LDA+U gives SrCu3S2O2 (space group Amm2) (remark: doubtful: it includes the strain energy of another functional's geometry) a ΔE_mix vs. Cmmm SrCu3O4 and Cmmm SrCu3S4 of 158.0 meV per atom.